Crystal & Space group & System & Functional & Remark & Stabilisation energy of the self-trapped state [eV] \\
\hline
In$_{3}$AsP$_{2}$ & Cc & small electron polaron & r2SCAN+rVV10 & no self-trapped carrier was found & 0.00 \\